Simulation summary

amorphous In-Ga-Zn oxide (In:Ga:Zn = 3:2:1), In atom (neighbours O at 2.05, 2.22, 2.29, 2.36, 2.42 and 2.51 Å; nearest metal Zn at 3.04 Å; 2.57 Å from the defect) with the most spin in its sphere at an O vacancy holding one H (charge 0; as H on metal; the missing O was bonded to 4 In; nearest metals In at 2.1 Å, In at 2.1 Å, In at 2.1 Å, In at 2.6 Å and In at 2.9 Å) by HSE06 on r2SCAN geometries (remark: not checked against measurements; a learned potential made the glass; it may ionize in a larger cell; this method's Ga and In couplings were 30 to 70% too small in two measured radicals; the isotropic part lacks core polarization; this form is never the stable one in HSE06) -> isotropic hyperfine parameter a for In-115 2897 MHz, weakest principal hyperfine coupling to the indium-115 nucleus 2833 MHz, principal ¹¹⁵In hyperfine coupling constant of intermediate magnitude 2834 MHz, ¹¹⁵In hyperfine coupling tensor principal component (largest in magnitude) 3023 MHz
amorphous ternary oxide containing indium and gallium in a mole ratio of 1 to 1, In atom (neighbours O at 2.11, 2.11, 2.13, 2.17, 2.27 and 2.37 Å; nearest metal In at 3.16 Å; 4.71 Å from the defect) at an O vacancy holding one H (charge 0; as H on metal; the missing O was bonded to 2 In and 1 Ga; nearest metals Ga at 2.0 Å, In at 2.0 Å, In at 2.1 Å, In at 3.7 Å and Ga at 3.7 Å) by LAK on r2SCAN geometries (remark: not checked against measurements; a learned potential made the glass; it may ionize in a larger cell; the isotropic part lacks core polarization; this form is never the stable one in HSE06) -> isotropic hyperfine parameter a for In-115 136 MHz, weakest principal hyperfine coupling to the indium-115 nucleus 134 MHz, principal ¹¹⁵In hyperfine coupling constant of intermediate magnitude 134 MHz, ¹¹⁵In hyperfine coupling tensor principal component (largest in magnitude) 141 MHz
amorphous ternary oxide containing indium and gallium in a mole ratio of 2 to 1, In atom (neighbours O at 2.12, 2.14, 2.17, 2.23, 2.23 and 2.43 Å; nearest metal Ga at 3.13 Å; 4.7 Å from the defect) at an O vacancy (charge +1; the missing O was bonded to 2 In and 1 Ga; nearest metals Ga at 1.8 Å, In at 2.1 Å, In at 2.3 Å, In at 3.2 Å and Ga at 3.3 Å) by HSE06 on r2SCAN geometries (remark: not checked against measurements; a learned potential made the glass; the structure isn't a minimum in HSE06; it may ionize in a larger cell; this method's Ga and In couplings were 30 to 70% too small in two measured radicals; the isotropic part lacks core polarization; this form is never the stable one in HSE06) -> isotropic hyperfine parameter a for In-115 153 MHz, weakest principal hyperfine coupling to the indium-115 nucleus 150 MHz, principal ¹¹⁵In hyperfine coupling constant of intermediate magnitude 151 MHz, ¹¹⁵In hyperfine coupling tensor principal component (largest in magnitude) 156 MHz
amorphous indium gallium zinc oxide with an atomic ratio of In:Ga:Zn = 5:1:6, In atom (neighbours O at 2.11, 2.12, 2.13, 2.15 and 2.25 Å; nearest metal Zn at 2.99 Å; 2.02 Å from the defect) at an O vacancy with one H 2.4 Å away (charge 0; as H on metal; the missing O was bonded to 2 In and 2 Zn; the metals nearest to the vacant site are In at 1.8 Å, In at 2.0 Å, In at 2.5 Å, Zn at 2.5 Å and Zn at 2.8 Å) by LAK on r2SCAN geometries (remark: not checked against measurements; a learned potential made the glass; it may ionize in a larger cell; the isotropic part lacks core polarization; this form is never the stable one in HSE06) -> isotropic hyperfine parameter a for In-115 736 MHz, weakest principal hyperfine coupling to the indium-115 nucleus 691 MHz, principal ¹¹⁵In hyperfine coupling constant of intermediate magnitude 694 MHz, ¹¹⁵In hyperfine coupling tensor principal component (largest in magnitude) 822 MHz
low-density a-InGaZnO₄ model with ρ = 5.24 g·cm⁻³, In atom (neighbours O at 2.08, 2.08, 2.09, 2.20 and 2.28 Å; nearest metal Zn at 3.09 Å; 4.31 Å from the defect) at an O vacancy holding one H (charge 0; as H on metal; the missing O was bonded to 2 In and 2 Zn; nearest metals In at 2.0 Å, Zn at 2.2 Å, Zn at 2.2 Å, In at 2.2 Å and Ga at 2.7 Å) by HSE06 on r2SCAN geometries (remark: not checked against measurements; a learned potential made the glass; it may ionize in a larger cell; this method's Ga and In couplings were 30 to 70% too small in two measured radicals; the isotropic part lacks core polarization; this form is never the stable one in HSE06) -> isotropic hyperfine parameter a for In-115 108 MHz, weakest principal hyperfine coupling to the indium-115 nucleus 104 MHz, principal ¹¹⁵In hyperfine coupling constant of intermediate magnitude 104 MHz, ¹¹⁵In hyperfine coupling tensor principal component (largest in magnitude) 117 MHz